Compound; Space group; System; Functional; Remark; Result
Si(100)-(2×1), with one NH2 and one H on each dimer, and every NH2 on the same side of the row; -; band of the Si-N stretch of NH2 bonded to Si (4 modes per cell), 1.2 nm² cell; rev-vdW-DF2; -; average length of the stretching bonds 1.758 Å
amorphous SiO2 slab bearing 4.1 OH per square nanometer of surface; -; "band of the Si-O stretch of OH bonded to Si (mixed with the bend of OH bonded to Si; motion of the slab's own bonds; the higher in wavenumber of 2 such; one mode per cell) at the reacting site after the step O-H* + SiMe3(OMe) → O-SiMe2(OMe)* + CH4, computational cell 1.5 nm² in area"; r²SCAN+rVV10; "not checked against measurements; one small patch, and a learned potential made the glass; the product may have lower forms"; IR intensity per cell from the dynamic dipole normal to the surface 120 km/mol
a-In–Ga–Zn–O with cation ratio In:Ga:Zn = 1:4:1; -; "O atom (bonded to 1 In, 1 Ga and 1 Zn; 3.48 Å from the defect) at an O vacancy holding one H (charge -1; as H on metal; the missing O was bonded to 3 Ga; nearest metals Ga at 1.5 Å, Ga at 2.1 Å, Ga at 2.4 Å, Ga at 3.7 Å and Ga at 3.8 Å)"; HSE06 on r²SCAN geometries; "such values missed their lab check; a learned potential made the glass; metals trap two of the electrons, and in HSE06 such forms are almost never as stable as charge +1; the sign means little, as η is near 1"; electric quadrupole coupling constant C_Q of the O-17 nucleus -4.17 MHz
isolated Ti(ads) at step B (triangular microfacet) of Ir(111); -; -; RPBE; the same calculation in r2SCAN+rVV10 missed its lab check on barriers; "terrace migration energy for hopping, upper terrace 0.359 eV; ledge diffusion barrier, hopping at the foot of the step 0.326 eV; activation energy for hopping down over the step edge, starting at the upper edge 0.603 eV; E_ES (hopping), descent saddle relative to terrace saddle 0.366 eV; energy barrier for an adatom at the upper step edge to descend by exchange with a step-edge atom 0.683 eV; additional step-edge barrier for exchange descent, taken as descent saddle energy minus terrace saddle energy 0.446 eV"
NH3 adsorbed on the Rh(111) surface precovered with 9.9 × 10^14 CO/cm²; -; slab area 1.01 × 10⁻¹⁴ cm² per cell; rev-vdW-DF2; -; "minimum bond length from adsorbed-species nitrogen to surface rhodium 2.15 Å; length of the N–H bond in the adsorbed state 1.03 Å"
periclase (magnesium oxide); -; Hg at the Mg position (Hg_Mg), charge +1, spin 1/2, about D4h symmetry, nucleus: Mg with 6 O at 2.06 to 2.14 Å, 3.03 Å from the atom with the most spin, mean of 4 alike; HSE06; the isotropic part lacks core polarization; "²⁵Mg principal hyperfine coupling constant of smallest magnitude 0.91 MHz; intermediate-magnitude principal value of the ²⁵Mg hyperfine tensor 0.99 MHz; ²⁵Mg principal hyperfine coupling constant of largest magnitude 1.17 MHz"
defect complex of an oxygen vacancy and an added sulfur atom near the a-HfO2/a-InGaZn4O7 heterointerface; -; at a depth of 0.6 Å in amorphous InGaZn4O7 from interface 1; HISS; "one site in one model; a nearby site is lower; a lower state of another sort isn't counted; includes a wider rearrangement of the stack; a lower structure may be missing; the passivant doesn't stay bonded at the defect; an unsure charge correction; not checked against measurements"; "binding energy of S relative to a free S atom (positive if bound), Fermi level at the VBM of amorphous InGaZn4O7 12.47 eV; energy gain on capture of a free S atom (positive if bound), Fermi level at the centre of the a-InGaZn4O7 gap 5.68 eV"
bare Cu(111) slab; -; "Ge atom (in GeH3; bonded to 3 H, and to 3 Cu of the surface) of the adsorbed product of the step GeH4 → GeH3* + H*, adsorbed at an areal density of 1.14/nm²"; r²SCAN on r²SCAN+rVV10 geometries; the product may have lower forms; "ground-state q_Bader(Ge) 0.78 e; Bader atomic charge q(Ge) in the core-hole final state, hole charge counted 0.67 e; core-hole-induced increase in the adsorbate's Bader electron count (overestimates CT) 0.81"
the gas-phase protolysis WF6 + PH3 → W(PH2)F5 + HF; -; -; ωB97X-D3(BJ); -; "W-P distance (new bond, first product) 2.46 Å; MBO(W–P) for the new bond in the first product 1.16; W Hirshfeld charge (first product) 0.86 e; r(H–F) for the bond formed in the second product 0.93 Å; H–F Mayer bond order in the second product (new bond) 0.97"
clean anatase TiO2(101); -; "C atom (in C3H9Si; bonded to 3 H and Si; one of 3 alike) of the adsorbed product of the step SiMe3(NMe2) → SiMe3* + NMe2*, adsorbed at an areal density of 0.86/nm²"; HSE06 ΔSCF on r²SCAN+rVV10 geometries; "not checked against measurements; the product may have lower forms"; C 1s core-level shift (CLS) from the C site with 3 H and one Si as nearest neighbors in an isolated DMATMS molecule -0.07 eV
β-Si3N4(0001) (clean, reconstructed surface); -; one impact of a neutral 25 eV N atom, incident along the normal, aimed at a point 0.1 Å from the highest Si atom, on a line that passes 0.10 Å from Si 0.6 Å below the top and 1.66 Å from N at the top, slab at 0 K, at the moment of the greatest force on the projectile; r²SCAN+rVV10 on r²SCAN geometries; "not checked against measurements; one trajectory, not a mean"; potential energy U, with U = 0 for the slab at rest and the projectile infinitely far away 17.28 eV
reaction H2* → 2 H* on N-precovered (9.6 nm⁻²), Si-terminated tetragonal WSi2(112); -; slab area 1.24 × 10⁻¹⁴ cm² per cell; harmonic transition-state theory on rev-vdW-DF2; "this method missed its lab check on clean surfaces' barriers; the surface itself rearranges; the layer has a lower arrangement that the search missed; counts from the reactant's rearranged layer; the top may be too high, as its layer is in a higher form than the reactant's; may include a further rebuilding of the surface"; log10 k_b (s⁻¹ per site, unit coverages) at 300 °C -20.2
hydroxylated bixbyite Y2O3(111), with 3.1 bridging OH per nm²; -; band of the antisymmetric deformation of CH3 bonded to Si (6 modes per cell) at the reacting site after the step O-H* + SiMe3(NMe2) → O-SiMe3* + HNMe2, 1.9 nm² cell; rev-vdW-DF2; "such values missed their lab check in r2SCAN+rVV10; the product may have lower forms"; ω_harm (intensity-weighted mean) 1421 cm^-1
a-Ga-Zn-O (cation ratio Ga:Zn = 1:5); -; "Zn atom (bonded to 4 O; to 5 O without the defect; 3.42 Å from the defect) at interstitial H (charge -1; as a hydroxyl; nearest metals Zn at 2.3 Å, Zn at 2.5 Å, Zn at 2.8 Å, Zn at 3.0 Å and Zn at 3.4 Å)"; LAK on r²SCAN geometries; "such values missed their lab check; a learned potential made the glass; metals trap two of the electrons, and in HSE06 such forms are almost never as stable as charge +1; includes a lasting rearrangement of the glass"; zinc-67 quadrupolar coupling C_Q -20.3 MHz
hydroxyl-covered monoclinic ZrO2(-111) with a bridging OH density of 4.5 × 10¹⁴ cm⁻²; -; "C atom (bonded to O and Co; one of 6 alike) of intact adsorbed dicobalt hexacarbonyl tert-butylacetylene, adsorbed at an areal density of 0.75/nm²"; r²SCAN on r²SCAN+rVV10 geometries; "at best metastable, as a reacted form is lower; less sure, as electrons probably drifted into a level that the hole pulls down"; "Bader atomic charge q(C) in the core-hole final state, hole charge counted 0.46 e; core-hole-induced increase in the adsorbate's Bader electron count (overestimates CT) 0.19"
gas-phase ion-pair formation e⁻ + VH(vinyl)3 → V(vinyl)3⁺ (rearranged) + H⁻ + e⁻; -; -; CCSD(T)//ωB97X-D3(BJ); "not checked against measurements; some of this molecule's thresholds have a large triples correction"; reaction threshold energy from thermochemistry at 0 K 7.72 eV
AlN(10-10) (clean surface); -; "C atom (bonded to 3 H and N; one of 8 alike) of intact adsorbed Hf(NMe2)4, adsorbed at an areal density of 0.59/nm²"; PBEsol ΔSCF on r²SCAN+rVV10 geometries; "its lab check passed, but had no case like this; partly dissociated, with a bond stretched by over 18%"; C 1s binding energy (referenced to the vacuum level of the adsorbate-free surface, calibrated to one measured line) 291.03 eV
substitutional Pt on the Ta site in amorphous Ta39Al14N47; -; averaged over sites; r²SCAN; a learned potential made the glass; "Bader partial charge of platinum -0.66 e; Bader volume of Pt 21.6 Å^3; m_Pt 0 Bohr magnetons; shortest Pt–X distance (X = any atom) 2.12 Å"
orthorhombic zirconium disilicide (ZrSi2); Cmcm; interstitial C atom (C_i), minimum-energy position, for CH4 decomposing to dissolved C and free H2; r²SCAN+rVV10 on rescaled r²SCAN geometries; not checked against measurements; "solution energy without ZPE correction 3.94 eV; energy of dissolution (r2SCAN ZPVE included) 3.39 eV"
interstitial O near the interface of SiO2 on 4H-SiC(1-100); -; 1.8 Å into the 4H-SiC from interface 2, bonded to 1 C + 1 Si at charge +2, bonded to 3 Si at charge -2; TASK; "one site in one model; shallow levels aren't counted; includes a wider rearrangement of the stack; the defect moves or rebonds away from this site"; q (stable for all E_F in the 4H-SiC gap) 0.00 e
adsorbate-free Ti(0001) surface; -; ordered monolayer of the carboxylic acid C11H5F17O2 (R-COOH → RCOO* + ½ H2, R = 1H,1H,2H,2H-perfluorodecyl), molecular coverage 2.69 nm⁻², 1 per periodic cell; rev-vdW-DF2; "not checked against measurements; r2SCAN+rVV10's magnetism here may be an artefact"; WF of the uncoated surface 4.56 eV
Ru(CH2CHCH2)2 + Si2H6 → Ru(CH2CHCH2)2(SiH3)2 (gas phase, oxidative addition); -; -; r²SCAN-D4//ωB97X-D3(BJ); the same calculation in ωB97M-V missed its lab check on transition metals' reaction enthalpies; enthalpy change of the reaction at 298 K -204.1 kJ/mol
(0001)-oriented wurtzite-type Al0.86B0.14N between N-terminated MoN(0001) electrodes at zero bias; -; single-domain ordered alloy film of 8 cation planes, less abundant cation in zigzag chains, atomically sharp contacts to NiAs-type MoN strained to the film; PBEsol with a finer k-mesh on r²SCAN+rVV10 geometries; "the same calculation in r2SCAN+rVV10 missed its lab check; the electrode is strained by up to 6.4%; an electrode reconstructed; sensitive to spin; includes any change in the interface's bonding"; change in electron Schottky barrier height on polarization reversal (P away from minus toward the electrode) 1.37 eV
adsorbed MoI4 reacting with adsorbed Si to give adsorbed MoI3 plus adsorbed SiI on the Si-terminated (112) surface of tetragonal MoSi2 precovered with 16.9 Si per nm²; -; slab area 1.24 × 10⁻¹⁴ cm² per cell; harmonic transition-state theory on r²SCAN+rVV10//rev-vdW-DF2; "the same calculation in rev-vdW-DF2 missed its lab check on clean surfaces' barriers; the surface itself rearranges; the layer rearranges into a lower form than its reference; the layer has a lower arrangement that the search missed; the barrier may be too high, as the path starts above the reactants' lowest state; may be too fast, as any rise to the separated fragments isn't counted"; "log10(k_f/s⁻¹) at 200 °C, per site at unit coverages -3.7; log10(k_f/s⁻¹) at 300 °C, per site at unit coverages -0.8; log10(k_f/s⁻¹) at 400 °C, per site at unit coverages 1.2"